compound & space group & case & theory & remark & result \\
\hline
cementite-type Cr$_3$C & - & - & WC & - & density of states within about 0.4 eV of the Fermi energy 0.823 states/eV per atom \\
ordered Sn$_{0.5}$Si$_{0.5}$Ge$_4$C & #8 & +1.6% biaxial strain in (010), no Poisson relaxation & r²SCAN+rVV10 & - & density of states within about 0.4 eV of the Fermi energy 0.084 states/eV per atom \\
Hf$_3$Mo$_2$CrN$_6$ & #156 & [11$\bar{2}$0] axis strained uniaxially by +2% & DFT (PBEsol) & not the ground state & density of states within about 0.4 eV of the Fermi energy 0.420 states/eV per atom; spin polarization ratio near the Fermi energy 6.12 %; largest on-site spin moment 1.714 Bohr magnetons; strain-induced change in total energy 4.758 meV per atom; uniaxial normal stress (compression negative) 7.211 GPa \\
Hf$_3$NbO$_8$ & #221 & at 3 gigapascals & DFT (PBE) & doubtful: the average over energy may be far from the value at the Fermi level itself, and can even change the other way & density of states within about 0.4 eV of the Fermi energy 0.327 states/eV per atom \\